First-principles data

amorphous SiO2 with 4.1 OH/nm², MoCl5 adsorbed on a full inhibitor layer of butanoic acid (bound by nPrCOOH + OH* → C4H7O2* + H2O; 3.4 per nm²), 1.45 nm² surface unit cell, gas-phase pressure of 10 Pa; transition-state theory on rev-vdW-DF2//r2SCAN+rVV10 (remark: not checked against measurements; one patch of a glass that a learned potential made; the slab has a lower form; with estimated vibrations); log10 θ_mol,eq (fractional, non-reactive) at 400 °C: -5.7
bare W(110) surface, (cyclopentadienyl)trimethoxohafnium adsorbed on a full inhibitor layer of bis(dimethylamino)dimethylsilane (bound by SiMe2(NMe2)2 → SiC4H12N* + C2H6N*; 1.3 per nm²), 1.48 nm² surface unit cell, gas-phase pressure of 10 Pa; transition-state theory on r2SCAN+rVV10 (remark: not checked against measurements; with estimated vibrations); log10 θ_mol,eq (fractional, non-reactive) at 250 °C: -9.0